Relaxed structures from a DFT study of interstitial Cu at the As core of the 90° Shockley partial in AlAs (F-43m)

They can include metastable forms and reference structures, such as a clean host or a free molecule. Learned potentials proposed many of the starting structures, and made any amorphous part.

The defect in the dipole's cell (Al288As288Cu, charge -2, net moment 1 μB), relaxed in r2SCAN:
577
Lattice="19.6482 -19.728 0.0167 22.0094 19.728 -0.0284 0 0 16.0645" pbc="T T T"
As 20.415 -16.854 0.046
Al 22.714 -16.018 0.036
As 15.668 -13.56 0.023
As 22.62 -13.556 0.02
Al 17.993 -12.739 0.022
As 10.978 -10.27 0.01
As 17.978 -10.275 0.014
Al 20.302 -9.45 0.009
As 20.354 -6.989 0.007
Al 15.721 -6.161 0.004
Al 29.546 -6.195 -0.003
Al 8.615 -6.122 0.018
As 8.526 -3.665 0.026
As 15.857 -3.703 -0.001
As 22.817 -3.695 -0.002
Al 31.919 -3.041 0.042
Al 3.843 -2.859 0.023
Al 18.22 -2.882 0.002
As 38.313 -0.45 0.021
Al 7.931 0.411 0.049
As 35.451 2.863 0.027
Al 16.673 3.746 -0.008
Al 37.777 3.705 0.016
As 23.621 6.168 -0.014
Al 19.042 6.986 -0.008
As 19.072 9.435 -0.007
As 25.993 9.462 -0.013
Al 21.373 10.263 -0.013
Al 28.321 10.288 -0.017
As 21.349 12.716 -0.016
As 28.302 12.754 -0.013
Al 23.648 13.563 -0.009
As 23.552 16.02 -0.008
Al 18.93 16.817 -0.011
As 3.484 -0.411 0.1
Al 1.16 0.425 0.067
As 32.426 -0.636 0.298
Al 13.964 0.612 0.256
Al 11.644 0.61 1.369
As 34.642 -0.625 1.654
As 12.264 -3.584 1.864
As 10.952 2.936 1.923
As 19.145 -13.577 2.034
As 26.054 -13.513 1.996
Al 14.445 -12.795 2.033
Al 21.46 -12.742 2.027
As 14.466 -10.304 2.022
As 21.445 -10.282 2.017
As 28.332 -10.257 1.992
Al 16.801 -9.468 2.024
Al 30.644 -9.492 2
Al 9.821 -9.406 2.025
Al 23.755 -9.437 2.013
As 30.641 -7.057 2.005
As 16.859 -6.996 2.025
As 23.803 -6.982 2.009
As 9.844 -6.91 2.022
Al 32.957 -6.346 2.017
Al 19.199 -6.172 2.017
Al 26.116 -6.15 2
Al 12.196 -6.07 1.957
As 32.954 -3.936 2.044
As 5.046 -3.665 2.042
As 19.34 -3.71 2.021
As 26.229 -3.695 1.997
Al 35.176 -3.031 1.953
Al 21.684 -2.867 2.004
Al 28.545 -2.874 1.998
Al 14.708 -2.828 1.989
As 21.991 -0.415 2.006
As 28.783 -0.417 1.962
Al 17.539 0.393 2.031
Al 24.337 0.428 1.97
Al 31.081 0.412 2.034
Al 39.364 0.395 2.026
As 31.67 2.827 1.994
As 4.215 2.875 2.021
As 17.754 2.854 1.998
As 24.651 2.882 1.984
Al 34.089 3.603 1.994
Al 20.056 3.69 2.004
Al 27.011 3.695 1.961
Al 6.477 3.767 1.975
Al 13.22 3.795 1.967
As 34.106 6.096 1.988
As 13.283 6.232 1.992
As 20.17 6.151 2
As 27.112 6.167 1.982
Al 8.703 7.03 1.958
Al 15.597 6.974 1.992
Al 22.48 6.989 1.998
Al 29.459 6.973 1.97
As 15.613 9.415 1.984
As 22.524 9.451 2
As 29.503 9.46 1.985
Al 17.91 10.232 1.997
Al 24.838 10.29 1.998
As 17.889 12.685 1.995
As 24.819 12.755 2.004
Al 20.186 13.512 1.991
Al 27.139 13.598 2.002
As 20.101 15.956 1.971
Al 22.365 16.84 1.997
As 22.039 19.294 2.02
As 16.929 -16.89 2.056
Al 19.245 -16.036 2.058
Al 7.369 -2.787 2.071
As 15.262 -0.43 2.063
Al 4.654 0.43 2.092
As 7.034 -0.337 2.195
As 11.79 -0.39 3.681
Al 11.208 -2.764 3.933
Al 22.723 -16.022 4.047
As 15.592 -13.698 4.036
As 22.618 -13.563 4.031
Al 17.929 -12.81 4.036
Al 24.919 -12.721 4.019
As 10.977 -10.283 4.032
As 17.948 -10.332 4.027
As 24.896 -10.264 4.016
Al 20.276 -9.482 4.023
Al 13.304 -9.423 4.019
Al 27.201 -9.439 4.004
As 20.341 -7.016 4.02
As 27.229 -6.987 4.008
As 13.338 -6.928 3.998
Al 22.661 -6.164 4.014
Al 29.539 -6.194 4.009
Al 15.698 -6.139 4.031
Al 8.69 -6.009 4.034
As 36.36 -3.794 4.004
As 15.805 -3.671 4.04
As 22.8 -3.706 4.012
As 29.604 -3.739 4.011
As 8.724 -3.492 4.046
Al 3.805 -2.869 4.042
Al 18.191 -2.869 4.026
Al 25.123 -2.859 4.004
Al 31.905 -2.95 4.009
As 32.064 -0.483 4.024
As 38.328 -0.514 4.018
As 25.402 -0.406 3.998
Al 14.087 0.386 4.04
Al 20.891 0.409 4.039
Al 27.723 0.44 3.986
Al 34.376 0.377 3.961
As 35.2 2.728 4.012
As 14.309 2.86 3.961
As 21.186 2.864 4.01
As 28.124 2.884 3.998
As 7.553 3.019 4.006
Al 37.645 3.52 4.023
Al 16.612 3.67 3.998
Al 23.514 3.706 4
Al 30.501 3.682 4.007
Al 9.853 3.792 3.953
As 16.716 6.128 3.997
As 9.846 6.237 3.956
As 23.635 6.171 4.002
As 30.595 6.155 4.002
Al 32.948 6.948 4.01
Al 12.146 7.018 3.996
Al 19.019 6.957 4.006
Al 25.963 7.006 3.995
As 19.056 9.415 4.004
As 12.146 9.453 3.996
As 26.018 9.479 4.001
Al 14.47 10.182 4
Al 21.359 10.254 4.008
Al 28.348 10.326 3.994
As 14.458 12.611 4.003
As 21.33 12.712 4.012
As 28.365 12.813 4
Al 16.729 13.449 4.007
Al 23.631 13.555 4.011
As 23.515 16.013 4.019
Al 19.029 16.799 4.001
As 20.421 -16.864 4.057
As 3.439 -0.419 4.05
As 18.555 -0.424 4.086
Al 1.104 0.408 4.064
Al 8.053 0.623 4.281
Cu 36.195 -1.329 4.409
Al 10.37 0.609 5.389
As 10.968 2.946 5.94
As 19.132 -13.591 6.042
As 26.05 -13.516 6.039
Al 14.432 -12.81 6.035
Al 21.451 -12.752 6.036
As 14.461 -10.317 6.019
As 21.437 -10.29 6.031
As 28.329 -10.266 6.008
Al 16.797 -9.482 6.03
Al 30.638 -9.493 6.017
Al 9.821 -9.405 6.037
Al 23.747 -9.442 6.019
As 30.633 -7.06 6.015
As 16.862 -7.011 6.024
As 23.793 -6.985 6.022
As 9.843 -6.911 6.039
Al 32.944 -6.336 6.013
Al 19.2 -6.182 6.027
Al 26.107 -6.155 6.015
Al 12.193 -6.07 6.025
As 32.927 -3.923 5.988
As 5.025 -3.7 6.034
As 19.343 -3.722 6.023
As 26.214 -3.699 6.016
As 12.255 -3.58 6.027
Al 21.685 -2.876 6.024
Al 28.524 -2.873 6.015
Al 7.335 -2.806 6.037
As 22.014 -0.427 6.033
As 28.753 -0.417 6.017
Al 24.331 0.433 6.024
Al 31.078 0.368 6.037
As 31.631 2.811 6.026
As 4.206 2.878 6.04
As 17.729 2.852 6.015
As 24.64 2.886 6.018
Al 34.046 3.563 6.037
Al 13.256 3.729 5.979
Al 20.046 3.679 6.015
Al 26.985 3.718 6.017
Al 6.476 3.764 6.038
As 20.164 6.142 6.013
As 34.098 6.068 6.029
As 13.279 6.181 5.993
As 27.104 6.184 6.014
Al 15.591 6.948 6.006
Al 8.703 7.018 5.975
Al 22.478 6.977 6.012
Al 29.442 7.008 6.012
As 15.616 9.388 6.005
As 22.52 9.439 6.013
As 29.496 9.484 6.011
Al 17.908 10.226 6.01
Al 24.836 10.274 6.012
As 17.887 12.683 6.019
As 24.811 12.736 6.013
Al 20.18 13.522 6.029
Al 27.129 13.572 6.007
Al 22.349 16.849 6.036
As 16.901 -16.911 6.061
Al 19.225 -16.053 6.051
Al 35.16 -3.066 6.092
Al 14.669 -2.804 6.067
As 6.761 -0.407 6.109
Al 4.489 0.418 6.081
Al 17.368 0.404 6.082
Al 39.261 0.36 6.09
As 20.078 15.972 6.055
As 22.001 19.303 6.066
As 34.735 -0.647 6.222
As 14.981 -0.355 6.191
As 10.225 -0.405 7.684
Al 10.846 -2.786 7.941
As 32.265 -0.601 7.873
As 15.637 -13.599 8.049
As 22.616 -13.559 8.044
Al 24.906 -12.692 8.032
As 17.964 -10.293 8.044
As 24.888 -10.245 8.029
Al 13.314 -9.451 8.03
Al 20.29 -9.462 8.041
Al 27.198 -9.442 8.016
As 13.369 -6.972 8.009
As 20.345 -6.999 8.04
As 27.223 -6.995 8.021
Al 15.72 -6.164 8.034
Al 22.668 -6.159 8.036
Al 29.533 -6.212 8.022
As 29.592 -3.77 8.009
As 15.857 -3.705 8.031
As 22.802 -3.7 8.039
Al 31.889 -2.994 7.983
Al 18.221 -2.884 8.038
Al 25.128 -2.856 8.034
As 18.58 -0.44 8.033
As 25.41 -0.402 8.047
Al 20.904 0.409 8.036
As 35.375 2.801 8.034
As 7.616 2.885 8.018
As 21.177 2.864 8.029
As 28.129 2.887 8.033
As 14.389 3.012 8.014
Al 16.675 3.745 8.026
Al 23.506 3.702 8.035
Al 30.504 3.696 8.029
Al 37.724 3.656 8.035
Al 9.87 3.776 7.955
As 9.84 6.22 7.979
As 16.746 6.185 8.023
As 23.624 6.165 8.027
As 30.594 6.167 8.026
Al 12.146 6.993 8.001
Al 19.043 6.988 8.02
Al 25.951 6.992 8.032
Al 32.949 6.956 8.034
As 12.142 9.433 8.004
As 19.069 9.439 8.02
As 25.994 9.457 8.027
Al 14.463 10.179 8.008
Al 21.373 10.263 8.024
Al 28.321 10.286 8.03
As 14.455 12.607 7.997
As 21.345 12.717 8.031
As 28.304 12.751 8.024
Al 16.732 13.453 8.037
Al 23.646 13.561 8.024
As 23.545 16.017 8.03
Al 18.899 16.827 8.048
As 20.415 -16.859 8.058
Al 22.713 -16.02 8.056
Al 17.967 -12.762 8.05
As 10.976 -10.276 8.05
Al 8.616 -6.123 8.051
As 36.321 -3.834 8.079
As 8.528 -3.666 8.057
Al 3.839 -2.862 8.055
As 38.127 -0.455 8.132
As 3.473 -0.415 8.126
Al 1.143 0.417 8.085
Al 7.936 0.409 8.076
Al 27.736 0.439 8.051
Al 35.723 0.357 8.193
Al 13.966 0.612 8.287
Al 11.644 0.61 9.4
Al 31.24 0.383 9.838
As 12.265 -3.583 9.895
As 26.054 -13.512 10.024
As 14.47 -10.29 10.049
As 21.453 -10.273 10.047
As 28.331 -10.258 10.021
Al 30.644 -9.494 10.029
Al 23.762 -9.431 10.044
As 30.643 -7.061 10.027
As 23.81 -6.975 10.041
Al 32.96 -6.348 10.019
Al 12.197 -6.07 9.986
Al 26.124 -6.145 10.033
As 32.949 -3.943 9.973
As 26.247 -3.689 10.034
Al 28.568 -2.867 10.019
Al 14.707 -2.828 10.021
As 28.894 -0.415 10.022
Al 39.365 0.422 10.045
As 31.727 2.815 9.994
As 4.214 2.877 10.044
As 10.951 2.936 9.956
As 17.751 2.855 10.034
As 24.652 2.883 10.047
Al 34.154 3.574 10.041
Al 20.053 3.692 10.04
Al 6.477 3.767 10.002
Al 13.219 3.795 10
As 34.13 6.079 10.036
As 13.282 6.232 10.027
As 20.168 6.152 10.031
As 27.112 6.169 10.044
Al 8.703 7.03 9.987
Al 15.595 6.976 10.03
Al 22.478 6.989 10.035
As 15.612 9.417 10.029
As 22.524 9.45 10.034
As 29.504 9.462 10.04
Al 17.913 10.226 10.033
Al 24.837 10.291 10.034
As 17.892 12.672 10.041
As 24.821 12.755 10.035
Al 20.174 13.532 10.032
Al 27.14 13.599 10.036
As 20.077 15.988 10.034
Al 22.354 16.845 10.031
As 22.033 19.3 10.04
As 16.953 -16.857 10.062
Al 19.266 -16.02 10.065
As 19.159 -13.561 10.056
Al 14.456 -12.776 10.06
Al 21.472 -12.733 10.052
Al 16.807 -9.459 10.054
Al 9.822 -9.403 10.063
As 16.862 -6.988 10.056
As 9.845 -6.908 10.055
Al 19.203 -6.167 10.051
As 5.05 -3.665 10.07
As 19.343 -3.705 10.058
Al 35.179 -3.059 10.103
Al 21.688 -2.864 10.053
Al 7.372 -2.785 10.1
As 15.26 -0.43 10.097
As 21.995 -0.413 10.068
Al 4.663 0.433 10.108
Al 17.535 0.394 10.067
Al 24.344 0.429 10.076
Al 27.012 3.697 10.065
Al 29.458 6.976 10.058
As 7.041 -0.336 10.221
As 34.771 -0.64 10.343
As 32.493 -0.611 11.664
As 11.785 -0.389 11.713
Al 24.926 -12.715 12.049
As 24.904 -10.258 12.047
Al 13.31 -9.412 12.049
Al 27.21 -9.434 12.034
As 27.242 -6.984 12.038
As 13.34 -6.919 12.029
Al 29.553 -6.189 12.033
Al 22.683 -6.146 12.049
As 22.831 -3.691 12.049
As 29.62 -3.739 12.032
Al 31.94 -3.022 11.967
Al 11.208 -2.764 11.965
As 35.467 2.836 12.034
As 14.306 2.861 11.995
As 21.18 2.869 12.048
As 7.549 3.024 12.039
Al 16.607 3.673 12.032
Al 23.508 3.712 12.048
Al 37.784 3.702 12.041
Al 9.851 3.796 11.985
As 16.713 6.13 12.034
As 9.846 6.242 11.989
As 23.631 6.176 12.04
Al 12.145 7.027 12.029
Al 19.018 6.955 12.038
Al 25.957 7.015 12.041
Al 32.971 6.952 12.042
As 19.058 9.409 12.037
As 12.147 9.464 12.029
As 26.016 9.487 12.038
Al 14.464 10.216 12.036
Al 21.357 10.258 12.038
Al 28.347 10.332 12.038
As 14.457 12.65 12.033
As 21.332 12.717 12.039
As 28.366 12.818 12.037
Al 23.633 13.559 12.039
As 23.524 16.017 12.04
Al 18.934 16.825 12.042
As 20.429 -16.848 12.076
Al 22.732 -16.014 12.073
As 15.674 -13.564 12.064
As 22.627 -13.554 12.06
Al 17.998 -12.739 12.065
As 10.984 -10.279 12.063
As 17.983 -10.276 12.058
Al 20.306 -9.449 12.056
As 20.362 -6.99 12.053
Al 15.701 -6.133 12.062
Al 8.691 -6.005 12.066
As 36.343 -3.818 12.094
As 15.805 -3.666 12.073
As 8.725 -3.489 12.077
Al 3.813 -2.864 12.067
Al 18.19 -2.865 12.061
Al 25.162 -2.845 12.052
As 3.463 -0.413 12.067
As 18.548 -0.421 12.123
As 25.523 -0.402 12.054
As 38.35 -0.437 12.071
Al 1.141 0.427 12.063
Al 14.082 0.386 12.072
Al 20.881 0.414 12.083
Al 27.923 0.371 12.137
Al 36.05 0.412 12.108
As 28.201 2.845 12.057
Al 30.609 3.581 12.055
As 30.637 6.088 12.055
Al 16.747 13.469 12.054
Al 8.051 0.628 12.311
Al 10.368 0.612 13.424
As 28.342 -10.25 14.042
As 30.659 -7.022 14.049
Al 32.965 -6.257 14.048
Al 26.131 -6.143 14.048
As 32.958 -3.817 14.041
As 26.271 -3.693 14.049
Al 28.581 -2.805 14.044
As 29.209 -0.454 14.045
Al 32.654 0.335 14.024
Al 24.367 0.425 14.037
As 31.925 2.744 14.039
As 10.965 2.949 13.973
As 17.722 2.852 14.048
As 24.661 2.885 14.044
Al 13.253 3.733 14.011
Al 20.037 3.682 14.048
Al 27.019 3.707 14.035
As 20.16 6.144 14.047
As 34.176 6.133 14.046
As 13.277 6.187 14.026
As 27.113 6.177 14.041
Al 8.708 7.031 14.008
Al 15.586 6.962 14.039
Al 22.471 6.983 14.043
Al 29.46 6.98 14.033
As 15.611 9.406 14.038
As 22.519 9.443 14.042
As 29.503 9.466 14.04
Al 17.914 10.217 14.046
Al 24.831 10.283 14.043
As 24.811 12.744 14.043
Al 20.181 13.535 14.048
Al 27.128 13.581 14.038
As 20.089 15.995 14.049
As 16.953 -16.853 14.094
Al 19.27 -16.022 14.09
As 19.163 -13.56 14.077
As 26.054 -13.508 14.073
Al 14.491 -12.742 14.07
Al 21.476 -12.733 14.071
As 14.485 -10.266 14.055
As 21.456 -10.272 14.065
Al 16.821 -9.45 14.065
Al 30.651 -9.462 14.05
Al 9.821 -9.402 14.064
Al 23.764 -9.429 14.053
As 16.874 -6.987 14.057
As 23.815 -6.973 14.055
As 9.843 -6.908 14.07
Al 19.213 -6.166 14.059
Al 12.193 -6.069 14.058
As 5.026 -3.693 14.064
As 19.354 -3.71 14.054
As 12.252 -3.58 14.06
Al 21.698 -2.867 14.053
Al 35.201 -2.924 14.064
Al 7.337 -2.802 14.069
Al 14.666 -2.804 14.101
As 35.023 -0.455 14.07
As 6.761 -0.403 14.142
As 22.035 -0.42 14.057
Al 4.49 0.425 14.112
Al 17.357 0.405 14.114
Al 39.409 0.428 14.087
As 4.202 2.885 14.076
Al 34.254 3.651 14.051
Al 6.475 3.77 14.072
As 17.902 12.662 14.05
Al 22.367 16.853 14.055
As 22.091 19.315 14.073
As 14.973 -0.356 14.224
As 10.221 -0.404 15.72
Al 27.863 0.376 15.913
As 13.369 -6.967 16.046
As 36.339 -3.816 16.04
Al 10.844 -2.785 15.975
Al 25.148 -2.849 16.041
As 25.482 -0.403 16.033
Al 20.899 0.411 16.049
Al 36.024 0.448 16.036
As 28.181 2.848 16.018
As 14.387 3.012 16.045
Al 30.58 3.602 16
Al 23.504 3.705 16.044
Al 9.869 3.781 15.988
As 30.626 6.103 16.021
As 9.841 6.227 16.013
Al 12.148 7.004 16.033
Al 25.949 6.997 16.046
Al 32.958 6.964 16.039
As 12.145 9.447 16.037
Al 14.46 10.209 16.039
As 14.451 12.648 16.037
Al 16.74 13.469 16.042
Al 24.91 -12.688 16.069
As 24.895 -10.24 16.065
Al 13.317 -9.445 16.069
Al 27.206 -9.434 16.051
As 27.236 -6.987 16.058
Al 22.678 -6.152 16.063
As 29.605 -3.752 16.058
As 18.577 -0.439 16.058
As 7.614 2.888 16.052
As 21.175 2.865 16.054
As 16.745 6.187 16.051
